First-principles data

With DFT-r2SCAN, we obtain for monoclinic Cs2NaCo(CN)6 (P21/c, No. 14) a ΔEf of -0.2 eV per atom. With DFT-r2SCAN, we obtain for cubic LaPdAg4 (F-43m, No. 216) a ΔEf of -0.2 eV per atom. Calculations on orthorhombic Sc6Ni2Te (Immm, No. 71) with DFT-r2SCAN yield a ΔEf of -0.5 eV per atom. Calculations on monoclinic Mg2NbN3 (C2/m, No. 12) with DFT-r2SCAN yield a ΔEf of -1.2 eV per atom. Calculations on Cs2HgCdF6 (Fm-3m) with DFT-r2SCAN yield a ΔEf of -2.5 eV per atom. Calculations on monoclinic Ba2GaGe (P21/m, No. 11) with DFT-r2SCAN yield a ΔEf of -0.6 eV per atom. Calculations on monoclinic V3O4F2 (C2/m, No. 12) with r²SCAN+U yield a ΔEf of -2.7 eV per atom. Calculations on rhombohedral Ba5La3Se8 (R-3m, No. 166) with r²SCAN+rVV10 yield a ΔEf of -2.3 eV per atom. With DFT-r2SCAN, we obtain for tetragonal FeCo2AlC (P4/mmm, No. 123) a ΔEf of -0.1 eV per atom. With DFT-r2SCAN, we obtain for monoclinic La2(HPO3)3·H2O (C2/c, No. 15) a ΔEf of -2.3 eV per atom. With DFT-r2SCAN, we obtain for SrCu(HF2)F4 (P-1) a ΔEf of -2.5 eV per atom. With DFT-r2SCAN, we obtain for cubic Ta3Pt2N (P4132, No. 213) a ΔEf of -0.9 eV per atom. With DFT-r2SCAN, we obtain for monoclinic Sr8Mg2Au (C2/m, No. 12) a ΔEf of -0.1 eV per atom. Calculations on tetragonal La2Ir3PtGe4 (P-4m2, No. 115) with DFT-r2SCAN yield a ΔEf of -0.9 eV per atom. Calculations on trigonal Na3Bi (P-3c1, No. 165) with r²SCAN+rVV10 yield a ΔEf of -0.5 eV per atom. Experimentally, Na3Bi (P63/mmc) has a formation enthalpy of -191 kJ/mol. With DFT-r2SCAN, we obtain for tetragonal La2PtCu4Ge3 (P-4m2, No. 115) a ΔEf of -0.6 eV per atom. With r²SCAN+rVV10, we obtain for BaSr2PbI8 (P2/m) a ΔEf of -1.6 eV per atom. Calculations on tetragonal SrRhAl6 (P4/mmm, No. 123) with DFT-r2SCAN yield a ΔEf of -0.5 eV per atom. With DFT-r2SCAN, we obtain for trigonal Ti3AlCN (P-3m1, No. 164) a ΔEf of -1.2 eV per atom. Calculations on orthorhombic NiRhZnGa (Pmmm, No. 47) with DFT-r2SCAN yield a ΔEf of -0.5 eV per atom. With r²SCAN+rVV10, we obtain for monoclinic Re2BrCl8 (C2/m, No. 12) a ΔEf of -0.7 eV per atom. With r²SCAN+rVV10, we obtain for monoclinic Na2SrPuBr8 (P2/m, No. 10) a ΔEf of -1.8 eV per atom. Calculations on tetragonal TiPd12Cu3 (P4/mmm, No. 123) with DFT-r2SCAN yield a ΔEf of -0.2 eV per atom. With DFT-r2SCAN, we obtain for rhombohedral Mg2IrGa3 (R-3m, No. 166) a ΔEf of -0.4 eV per atom.